First-principles data

Compound  Symmetry  System  Method  Remark  Result
BiSbTe3  P2/m  Li on Sb's site, an ordered alloy, in the growth that favours it most, with chemical potentials relative to the elements of -1.77 eV for Li and -0.33 eV for Sb  r2SCAN+rVV10 with HSE06 band edges  an unsure finite-size correction; not checked against measurements  E_form at the VBM (q = -2) 0.64 eV; formation energy ΔE_f with the Fermi level at the center of the bandgap 0.04 eV
cubic SrTiO3  Pm-3m  Mn on Sr's site, in the growth that favours it most, with chemical potentials relative to the elements of 0 eV for Mn and -2.94 eV for Sr  r2SCAN with HSE06 band edges  not checked against measurements  E_form at the VBM (q = +2) -2.45 eV; E_form at the VBM (q = +1) -1.03 eV; E_form at the VBM (q = 0) 1.10 eV; formation energy ΔE_f with the Fermi level at the center of the bandgap 0.63 eV
Ga7AlAs8  F-43m, cubic  Te_As center, ordered-alloy host, Wyckoff position 16e, coordinated by 4 Ga atoms (mean bond length 2.46 Å), growth limit most favourable to the defect, Δμ(Te) = -0.89 eV, Δμ(As) = -0.9 eV vs. the elemental phases  r2SCAN with HSE06 band edges  not checked against measurements  E_form at the VBM (q = +1) -0.29 eV; formation energy ΔE_f with the Fermi level at the center of the bandgap 0.45 eV
orthorhombic Sb2Se3  Pnma  W on Sb's site, on the 4c site with 5 Se neighbours at a mean 2.84 Å, in the growth that favours it most, with chemical potentials relative to the elements of -0.88 eV for W and 0 eV for Sb  r2SCAN+rVV10 with HSE06 band edges  not checked against measurements  E_form at the VBM (q = -1) 3.62 eV; E_form at the VBM (q = -2) 4.82 eV
GaAl7N8  Cm, monoclinic  Li_Al center, ordered alloy, Wyckoff position 2a, neighbors: 4 N, mean distance 1.90 Å, optimal growth conditions for incorporation on this site, element-referenced chemical potentials Li: -0.56 eV, Al: -2.23 eV  r2SCAN with HSE06 band edges + a polaron self-interaction correction  a lower state may be missing; not checked against measurements  E_form at the VBM (q = -1) 5.57 eV
wurtzite CdSe  P6_3mc, hexagonal  Ar_i center, at the chemical-potential limit giving the lowest formation energy, Δμ(Ar) = 0 eV (elemental reference)  r2SCAN+rVV10 with HSE06 band edges  a lower state may be missing; not checked against measurements  E_form at the VBM (q = 0) 1.66 eV; formation energy ΔE_f with the Fermi level at the center of the bandgap 1.66 eV
Al7BN8  Cm, monoclinic  Br_N center, chemically ordered alloy, host site 2a with 1 B/3 Al coordination, d_avg = 1.83 Å, in the growth limit that most favors the defect, μ_Br = -1.5 eV and μ_N = -2.75 eV vs. the elements  r2SCAN with HSE06 band edges  a lower state may be missing; the host itself is unstable; the chemical potentials are unsure; not converged with the cell's size; not checked against measurements  E_form at the VBM (q = +2) -1.75 eV; formation energy ΔE_f with the Fermi level at the center of the bandgap 3.33 eV
Pb2ZrTiO6  R3m  interstitial Fe, in the growth that favours it most, with chemical potentials relative to the elements of -0.53 eV for Fe  r2SCAN with HSE06 band edges  a lower state may be missing; an unsure finite-size correction; not checked against measurements  E_form at the VBM (q = +5) -6.14 eV